Simulation summary

According to r²SCAN+rVV10, a surface F atom (bonded to 3 Y; 0.2 Å below the surface's top heavy atom; one of 3 alike) of fluorinated bixbyite Y2O3(111), with 3.1 bridging F per nm² has a shortest bond length F-Y of 2.33 Å and a longest bond length F-Y of 2.43 Å.